The complex formed by an O self-interstitial and H in an interstitial position (O_i–H_i) in ferroelectric orthorhombic hafnium(IV) oxide (lowest-energy configuration for each charge state) was studied in r2SCAN meta-GGA (remark: not checked against measurements), where its V_rel (q = -1, EF = VBM) equals 9.8 Å³, its trace of the relaxation volume tensor for q = -1, EF at the CBM equals 8.0 Å³, its rate of change of the formation energy with equibiaxial tensile strain in (001), charge -1, Fermi level at the top of the valence band equals -108 meV/% and its formation energy strain slope, uniaxial tension ∥ [100], q = -1, EF − E_VBM = 0 equals -32 meV/%.

Within r2SCAN meta-GGA, H at a vacancy trap on the Ta sublattice of tantalum heminitride (space group P-31m) (H coordination: 3 Ta + 1 N) (remark: rough, from a coarse k-mesh) is found to have a relaxation volume ΔV_rel of -3.5 Å³.

The complex formed by Si at a substitutional site and N at a substitutional site (Si_C–N_C) in diamond (carbon) (lowest-energy configuration for each charge state) was studied in DD-r2SCAN, where its V_rel (q = +1, EF = VBM) equals 8.3 Å³, its trace of the relaxation volume tensor for q = +1, EF at the CBM equals 9.2 Å³, its rate of change of the formation energy with equibiaxial tensile strain in (001), charge +1, Fermi level at the top of the valence band equals -434 meV/%, its minimum ∂E_form/∂ε over orientations, uniaxial tension along [110] with lateral relaxation, charge state +1, Fermi level at Ev equals -226 meV/% and its max ∂E_form/∂ε for [110] uniaxial stress, tension positive, maximum taken over orientations, charge state q = +1, εF = VBM equals -204 meV/%.

O on N's site next to a vacancy of N in wurtzite AlN (space group P63mc) (in the lowest form on its migration path) was studied in DFT (PBEsol) (remark: the pair may not be bound; a rival form or path lies close; not checked against measurements), where its V_rel (q = +2, EF = VBM) equals -0.6 Å³ and its trace of the relaxation volume tensor for q = +2, EF at the CBM equals 12.6 Å³.

Within DD-r2SCAN, Ti replacing Hf (Ti_Hf) in zircon-type hafnium(IV) silicate (lowest-energy configuration for each charge state) (remark: not checked against measurements) is found to have a V_rel (q = -2, EF = VBM) of 6.6 Å³ and a trace of the relaxation volume tensor for q = -2, EF at the CBM of -1.2 Å³.

The complex formed by H in an interstitial position and a vacancy on the C sublattice (H_i–V_C) in beta-carborundum (lowest-energy configuration for each charge state) was studied in r2SCAN meta-GGA (remark: not checked against measurements), where its relaxation volume ΔV_rel of the 0 charge state equals 1.5 Å³, its (dE_f/dε_∥)_min over orientations, (001) biaxial strain, tension positive, q = 0 equals -98 meV/%, its upper bound over defect orientations of the formation energy change per unit tensile biaxial strain in the (001) plane, defect charge 0 equals 107 meV/%, its strain sensitivity of the defect formation energy under [110] uniaxial tensile stress, signed minimum over orientations (q = 0) equals -52 meV/% and its dE_f/dε for uniaxial stress ∥ [110] (ε > 0 in tension, q = 0, max. over orientations) equals 142 meV/%.

Within RPBE, Au replacing Cu (Au_Cu) in theta-copper dialuminide (space group I4/mcm) (remark: not checked against measurements) is found to have a relaxation volume ΔV_rel of 9.0 Å³, a slope of the defect formation energy versus biaxial strain in the (001) plane (tensile positive) of -50 meV/% and a formation energy change per unit tensile strain under [100] uniaxial stress of -16 meV/%.

The complex formed by H in an interstitial position and H in an interstitial position (H_i–H_i) in monoclinic gallium sesquioxide (lowest-energy configuration for each charge state) was studied in DD-r2SCAN (remark: not checked against measurements), where its relaxation volume ΔV_rel of the 0 charge state equals 6.7 Å³, its formation energy sensitivity to equibiaxial tensile strain in the (001) plane for the defect with charge 0, ∂E_form/∂ε equals -138 meV/% and its ∂E_form/∂ε for [100] uniaxial loading with free lateral relaxation, tensile strain positive, charge 0 equals -62 meV/%.